Computed values

formula; theory; remark; electron Schottky barrier [eV]; hole Schottky barrier [eV]
I4/mmm Pt2Si(100) deposited on Fdd2 Sr3P4(110); r²SCAN+rVV10 with HSE06 band edges; this method failed a lab check: a barrier's change between two metals on one substrate; 0.515; 0.985
I4/mmm MoSi2(001) deposited on P4/nmm BaZrN2(001); r²SCAN+rVV10 with HSE06 band edges; this method failed a lab check: a barrier's change between two metals on one substrate; 1.65; 0.332